Calculated properties

crystal	space group	case	theory	remark	result
monoclinic HfO2	P21/c	interstitial Mo, net spin 2 μB at charge +2 and 1 μB at charge +1, in a metastable form at charge +1	DFT-r2SCAN	such values missed their lab check	luminescence band width at 0 K for capture of an electron by the defect with charge +2 0.47 eV
diamond cubic Si	Fd-3m	Pt on Si's site, net spin 0 μB at charge +2 and 1 μB at charge +1	DFT-HSE06	such values missed their lab check	luminescence band width at 0 K for capture of an electron by the defect with charge +2 0.11 eV
β-Si3N4	P63/m	Ir(i), overall spin moment 1 μB when the defect charge is +2, 2 μB when it is +1	DFT-r2SCAN	such values missed their lab check	luminescence band width at 0 K for capture of an electron by the defect with charge +2 0.61 eV
4H-SiC	P63mc	Au(i), overall spin moment 1 μB when the defect charge is +2, 0 μB when it is +1, metastable arrangement when it is +1	DD-r²SCAN	such values missed their lab check	luminescence band width at 0 K for capture of an electron by the defect with charge +2 0.32 eV
wurtzite GaN	P63mc	Ca on Ga's site, net spin 1 μB at charge 0 and 0 μB at charge -1	HISS	such values missed their lab check	luminescence band width at 0 K for capture of an electron by the defect with charge 0 0.44 eV
alpha-quartz SiO2	P3221	V(O)-As(Si), overall spin moment 1 μB when the defect charge is +2, 0 μB when it is +1, metastable arrangement when it is +1	HISS	it has rearranged away from the named sites; an unsure charge correction; such values missed their lab check	luminescence band width at 0 K for capture of an electron by the defect with charge +2 0.68 eV
α-Al2O3	R-3c	V(Al), overall spin moment 1 μB when the defect charge is -2, 0 μB when it is -3	DFT-HSE06	such values missed their lab check	luminescence band width at 0 K for capture of an electron by the defect with charge -2 0.81 eV
beta-Ga2O3	C2/m	Te on O's site, on the O site with 3 Ga neighbours at a mean 1.91 Å, net spin 1 μB at charge +1 and 0 μB at charge 0	HISS	one charge is never the lowest (negative U); such values missed their lab check	luminescence band width at 0 K for capture of an electron by the defect with charge +1 0.48 eV
monoclinic ZrO2	P21/c	interstitial F, net spin 2 μB at charge +1 and 1 μB at charge 0, in a metastable form at charge +1	DFT-HSE06	the same atoms are lower as another defect; such values missed their lab check	luminescence band width at 0 K for capture of an electron by the defect with charge +1 0.58 eV